Calculated properties

cubic Al4Mg19Ba6 [F-43m]
functional: BEEF-vdW
ΔH_f: -0.1 eV/atom